First-principles data

C<sub>16</sub>H<sub>15</sub> (P-1); r²SCAN+D4 (remark: doubtful: the cell isn't fully relaxed); cell volume per atom 9 A^3/atom